PBEsol on HSE06 geometries predicts that substitutional Mn on the Ga site (Mn_{Ga}) in zincblende gallium monoarsenide (charge 0, spin 2, about C3v symmetry, nucleus: Ga with 4 As at 2.45 to 2.46 Å, 4.0 Å from the atom with the most spin, mean of 3 alike) (remark: the isotropic part lacks core polarization) has an isotropic hf interaction constant a of ⁶⁹Ga of 16.6 MHz and a dipolar hyperfine coupling T(⁶⁹Ga) (A∥ = A_iso + 2T) of 0.09 MHz.
HSE06-D3(BJ)//r2SCAN+rVV10 gives the reaction B2H6(g) → BH3* + BH3(g) (dissociative adsorption) at two neighbouring rebonded atoms at a step's foot (bare Ge and bare Ge) on otherwise hydrogen-terminated Si(001) 2x1 surface with rebonded SB-type steps (A = 4.73 nm² per surface cell) (remark: not checked against measurements) a precursor-state adsorption energy before reaction (negative = bound) of -0.31 eV and a reaction energy from separated reactants to separated products of 0.75 eV.
r2SCAN meta-GGA predicts that an O atom (bonded to 3 Ga and 1 Zn; to 3 Ga without the defect; 2.72 Å from the defect) at an O vacancy (charge +2; the missing O was bonded to 1 In, 1 Ga and 1 Zn; nearest metals Zn at 2.3 Å, In at 2.4 Å, Ga at 2.6 Å, In at 3.0 Å and In at 3.2 Å) in amorphous In-Ga-Zn oxide (In:Ga:Zn = 2:3:1) (remark: not checked against measurements; a learned potential made the glass; includes a lasting rearrangement of the glass; without the cell's charged background, about 0.2 eV higher per unit of positive charge; with the core hole its sign may differ) has an O 1s binding energy shift without final-state effects, relative to the O average in the defect-free film of 1.19 eV and an O 1s binding energy shift without final-state effects, relative to the same atom in the absence of the defect of 0.53 eV.
ωB97M-V/SMD//B3LYP-D4 gives Si–O scission (cluster: Si(CH3)F2-OSiH3, model for: low-k SiCOH, etchant: aq. F⁻) (3 additional explicit water molecules, 1 M etchant, associative mechanism) (remark: this method missed its lab check) an Eel(reactant complex) − Eel(separated reactants) of -33.5 kJ mol⁻¹, an electronic energy of the first transition state (Si-F bond formation) relative to the separated reactants of -37.5 kJ mol⁻¹, a ΔE_elec of the intermediate (adduct) vs. separated reactants of -61.2 kJ mol⁻¹ and an electronic energy of the product complex relative to the isolated reactants of -49.6 kJ mol⁻¹.
HSE06 hybrid DFT gives an In–Au defect pair (In_{Si}–Au_{Si}) in elemental silicon-I (minimum-energy configuration at every charge state) (remark: the spin is unsure) an ε(0/-1) − E_VBM at ΔV/V = -1.5% (hydrostatic) of 0.652 eV, an ε(0/-1) − E_VBM at ΔV/V = +1.5% (hydrostatic) of 0.662 eV, an ε(0/-1) − E_VBM at -2% (001) biaxial strain, lowest-energy orientation of 0.455 eV, an ε(0/-1) − E_VBM at +2% (001) biaxial strain, lowest-energy orientation of 0.425 eV, a (0/-1) charge transition level above the VBM at -1% strain under uniaxial stress along [110], most favorable defect orientation of 0.555 eV and a (0/-1) charge transition level above the VBM at +1% strain under uniaxial stress along [110], most favorable defect orientation of 0.561 eV.
r2SCAN meta-GGA gives substitutional Fe on the C site (Fe_{C}) in zincblende carborundum (q = +3, 3 unpaired spins, Fe relaxed into an interstitial-vacancy-like geometry) a length of each of the 3 shortest Fe–C contacts, counting neighbors of Fe and of its unrelaxed position of 2.03 Å, a longitudinal force constant between Fe and each of the 3 nearest C atoms neighboring it or its starting site of 7.2 eV/Å², a length of each of the 3 shortest Fe–Si contacts, counting neighbors of Fe and of its unrelaxed position of 2.22 Å, a longitudinal force constant between Fe and each of the 3 nearest Si atoms neighboring it or its starting site of 10.5 eV/Å², a distance r(Fe–Si) to the 4th nearest Si (counting atoms neighbouring Fe or its site before relaxation) of 3.59 Å and a k_stretch(Fe–Si) for the 4th closest Si to Fe among those adjacent to it or to its initial site of -0.7 eV/Å².
optB88-vdW//rev-vdW-DF2 gives the reaction SiH2I2* → SiH2I* + I* on Si-terminated IrSi(011) (axes b < a < c) precovered with 2.5 CH2CHCH2 per nm² (in-plane cell area 1.57 nm²) (remark: the same calculation in rev-vdW-DF2 missed its lab check on clean surfaces' barriers; it may split as it lands; the saddle is mainly another motion than the bond's breaking) an activation barrier relative to the adsorbed reactant of 0.80 eV.
LAK on r2SCAN geometries gives an O atom (bonded to 1 In and 3 Zn; 3.35 Å from the defect) at an O vacancy holding two H (charge 0; as two H on metals; the missing O was bonded to 1 Ga and 3 Zn; nearest metals Ga at 1.6 Å, Zn at 2.1 Å, Zn at 2.2 Å, Zn at 2.7 Å and Zn at 3.4 Å) in amorphous phase of In-Ga-Zn-O with 1:3:6 cation stoichiometry (remark: such values missed their lab check; a learned potential made the glass) a nuclear quadrupole coupling constant C_Q of ¹⁷O of -1.05 MHz.